We ran AM05 on D03 Fe3Ga [Fm-3m, No. 225] and found that its net magnetic moment μ is 1.49 μB per atom. We ran r²SCAN+rVV10 on CoNi3Se2S2 [P-42m, No. 111] (2/2 superlattice) and found that its net magnetic moment μ is 0.18 μB per atom. We ran r2SCAN meta-GGA on Nb2Fe [I4/mmm, No. 139] and found that its net magnetic moment μ is 0.28 μB per atom. When Dy2VAsO8 [I-4m2, No. 119] (1/1 superlattice) is calculated with TASK, the net magnetic moment μ is 0.83 μB per atom. When CoCuF4 [Cmmm] (1 + 1 superlattice) is calculated with HSE06 hybrid DFT, the net magnetic moment μ is 0.67 μB per atom. We ran WC on Sc6Ru4FeCo [P4/mmm, No. 123] (1/1 superlattice) and found that its net magnetic moment μ is 0.11 μB per atom. We ran WC on MgCoNiIn [F-43m, No. 216] and found that its net magnetic moment μ is 0.02 μB per atom. We ran DFT (PBEsol) on Ta2Nb2Mn3Fe [Pmm2, No. 25] (4/4 superlattice) (remark: doubtful: differences from other cells or methods may come from unequal k-meshes, smearings or other settings) and found that its net magnetic moment μ is 0.08 μB per atom.